We ran r²SCAN+rVV10 on K1 Na3 Pb4 Se4 Te2 [R-3m] and found that its E<sub>form</sub> is -0.8 eV per atom.

When B8 N8 O6 Ti3 [P-3] is calculated with DFT-HSE06, the calculated energy band gap is 1.0 eV.

We ran DFT-r2SCAN on the La2 Pd5 Si2(001) surface [P4/mmm] and found that its surface energy is 1.2 J m-2.

We ran r²SCAN+rVV10 on the (111) surface of Li6MgTe4 [Fd-3m] and found that its electron affinity (semilocal DFT) is 1.94 eV and its ionization potential (semilocal DFT) is 4.89 eV.

When LuZr3N4 [Pm-3m] is calculated with DFT-r2SCAN, the E<sub>form</sub> is -2.0 eV per atom.

When Fe8 O14 Ti1 [R3] is calculated with r²SCAN+U, the largest site-resolved magnetic moment is 3.96 μ_B, the μ<sub>0M</sub> is 0.33 T and the energy change from FM to the most stable non-FM ordering is -210 meV per magnetic atom.

When Ca3 La1 N3 [P6<sub>3</sub>/mmc] is calculated with DFT-HSE06, the calculated smallest valence-to-conduction band separation at the same k-point is 1.75 eV.

We ran DFT-PBEsol on Cu in dilute solid solution in C7 Hf8 N8 Ti8 [R-3m] and found that its Cu solution energy E<sub>sol</sub> is 2.23 eV, its enthalpy of dissolution per Cu atom at saturation is 2.23 eV, its change in supercell volume due to one Cu atom is 9.6 Å3 and its heat of solution at saturation minus that from the element is 0.00 eV.

When Al2 Cd1 H4 P4 [I-4] is calculated with HSEsol, the atomic volume is 17 Å^3/atom.

When the Co1 Ru1(100) surface [Pmma] is calculated with RPBE, the energy of hydrogen adsorption with the revised Perdew–Burke–Ernzerhof (RPBE) functional is -0.45 eV.

When B10 Hf7 N2 [P-6m2] is calculated with DFT-r2SCAN, the bulk modulus B is 261 GPa.

When As4 Ca3 Cd2 [C2/m] is calculated with r²SCAN+rVV10, the shear elastic modulus is 29 GPa and the Young's modulus E is 74 GPa.

When LaY(BO3)2 [P1] is calculated with DFT-r2SCAN, the E<sub>form</sub> is -3.3 eV per atom.

We ran r²SCAN+rVV10 on the (120) surface of In4AsP3 [Pmn21] and found that its surface energy is 0.7 J m-2.

When Ag8 Hf16 Ni1 Te7 [P4mm] is calculated with DFT-r2SCAN, the D<sub>calc</sub> is 10.87 g cm⁻³, the E<sub>compound</sub> − E<sub>competing</sub> phases is 64 meV/atom, the crystal binding energy relative to isolated atoms is 4.96 eV per atom and the N(E<sub>F</sub>) is 0.28 per eV per atom.

When KNiAlH6 [Imma] is calculated with DFT-HSE06, the calculated smallest valence-to-conduction band separation at the same k-point is 2.56 eV.

When Ag1 Se2 Ta4 [I4/mmm] is calculated with DFT-r2SCAN, the atomic volume is 18 Å^3/atom.

When B4 Re2 Ti1 [Immm] is calculated with DFT-r2SCAN, the total magnetic moment per atom is 0.0 Bohr magnetons per atom.

We ran DFT-r2SCAN on NbW2B [P42/n] and found that its D<sub>calc</sub> is 14.15 g cm⁻³, its E<sub>compound</sub> − E<sub>competing</sub> phases is 193 meV/atom, its crystal binding energy relative to isolated atoms is 7.38 eV per atom and its N(E<sub>F</sub>) is 0.53 per eV per atom.

When F18 Ga3 K4 Li3 Tl2 [Immm] is calculated with DFT-r2SCAN, the E<sub>form</sub> is -2.9 eV per atom.

When the (001) surface of Ni18ZnGa11Al6 [Pm] is calculated with RPBE (remark: on the Ni6ZnGa5 side of (001), next to Ni and Zn), the dissociative chemisorption energy of H<sub>2</sub> with fragments on neighbouring sites at the RPBE level is -0.20 eV.

We ran DFT-r2SCAN on F1 Ga1 H2 O2 [Cc] and found that its calculated energy band gap is 4.5 eV.

We ran DFT-r2SCAN on the La4 O28 Rb4 Re1 Sb1 Ta6(001) surface [P1] and found that its surface energy is 0.3 J m-2.

We ran r²SCAN+rVV10 on Al1 Ca1 Ge1 N3 [P2<sub>1</sub>] and found that its total magnetic moment per atom is 0.0 Bohr magnetons per atom.

We ran r²SCAN+rVV10 on the (110) surface of Zn2BeS3 [Cmc21] and found that its surface energy is 0.7 J m-2.

We ran DFT-HSE06 on Rb1 Sb1 Sn1 [P6<sub>3</sub>mc] and found that its calculated energy band gap is 0.7 eV.

When Cu1 Ge1 Zr1 [I4/mmm] is calculated with DFT-PBEsol, the average formation energy E<sub>f</sub> for a vacancy set is 2.41 eV.

We ran DFT-r2SCAN on Ni2Pd4Pt3 [I4/mmm] and found that its D<sub>calc</sub> is 14.68 g cm⁻³, its E<sub>compound</sub> − E<sub>competing</sub> phases is 6 meV/atom, its crystal binding energy relative to isolated atoms is 4.83 eV per atom and its N(E<sub>F</sub>) is 1.04 per eV per atom.

We ran DFT-r2SCAN on the Cl1 I2 La1(310) surface [I4/m] and found that its surface energy is 0.1 J m-2.

When Al1 B3 Mg1 O9 Sr2 [P6<sub>3</sub>/m] is calculated with DFT-r2SCAN, the atomic volume is 10 Å^3/atom.

We ran DFT-r2SCAN on Bi2 La4 O9 [P1] and found that its atomic volume is 20 Å^3/atom.

When Ge3 Ta1 Zr4 [I4/mcm] is calculated with DFT-r2SCAN, the average formation energy E<sub>f</sub> for a vacancy set is 2.20 eV.